Calculated properties

compound & space group & lab value & functional & result \\
\hline
Cd1 In1 P1 S1 & Pmn2$_{1}$, No. 31 & - & DFT (r2SCAN) & crystallographic density D$_{x}$ 4.71 g cm⁻³; energy relative to competing phases 15 meV/atom; cohesive energy (E$_{coh}$) 3.03 eV atom⁻¹ \\
LiVO2 & C2/m & LiVO2 (R-3m): density 4.4 g/cm³ & r2SCAN+U & crystallographic density D$_{x}$ 4.17 g cm⁻³; energy relative to competing phases -26 meV/atom \\
Si15C16P & I-43m & - & DFT (r2SCAN) & crystallographic density D$_{x}$ 3.26 g cm⁻³; energy relative to competing phases 34 meV/atom; cohesive energy (E$_{coh}$) 6.35 eV atom⁻¹; DOS(E$_{F}$) 0.06 per eV per atom \\
Cd1 Ga2 N4 Si1 & Pmn2$_{1}$, No. 31 & - & r2SCAN+rVV10 & crystallographic density D$_{x}$ 6.05 g cm⁻³; energy relative to competing phases 22 meV/atom; cohesive energy (E$_{coh}$) 4.66 eV atom⁻¹ \\
F1 Ni2 O4 V1 & P2$_{1}$/c, No. 14 & - & r2SCAN+U & crystallographic density D$_{x}$ 4.12 g cm⁻³ \\
intermetallic ScIr$_{2}$Al & Fm$\bar{3}$m, No. 225 & - & DFT (r2SCAN) & crystallographic density D$_{x}$ 12.72 g cm⁻³; energy relative to competing phases -10 meV/atom; cohesive energy (E$_{coh}$) 6.56 eV atom⁻¹; DOS(E$_{F}$) 0.06 per eV per atom \\
Y5C18P4 & P321 & - & r2SCAN+rVV10 & crystallographic density D$_{x}$ 3.59 g cm⁻³; energy relative to competing phases 35 meV/atom; cohesive energy (E$_{coh}$) 7.05 eV atom⁻¹; DOS(E$_{F}$) 0.13 per eV per atom \\
Mo8BS16Br3 & R32 & - & r2SCAN+rVV10 & crystallographic density D$_{x}$ 4.51 g cm⁻³; energy relative to competing phases 7 meV/atom; cohesive energy (E$_{coh}$) 4.78 eV atom⁻¹ \\
zincblende MgSe & - & MgSe (phase not stated): density 4.21 g/cm³, cohesive energy 662 kJ/mol, or 3.43 eV per atom (heats of formation) & r2SCAN+rVV10 & crystallographic density D$_{x}$ 3.29 g cm⁻³; cohesive energy (E$_{coh}$) 3.71 eV atom⁻¹ \\
tungsten platinum phosphide (WPtP) & Pnma, No. 62 & - & DFT-PBEsol & crystallographic density D$_{x}$ 15.82 g cm⁻³; energy relative to competing phases 307 meV/atom; DOS(E$_{F}$) 0.51 per eV per atom \\
HfIr & Cmcm & - & DFT (r2SCAN) & crystallographic density D$_{x}$ 17.33 g cm⁻³; cohesive energy (E$_{coh}$) 7.74 eV atom⁻¹; DOS(E$_{F}$) 0.507 per eV per atom \\
manganese fluoride (MnF$_{2}$) & C2/m, No. 12 & MnF2 (P42/mnm): density 3.891 g/cm³ (298 K) & r2SCAN+U & crystallographic density D$_{x}$ 4.23 g cm⁻³ \\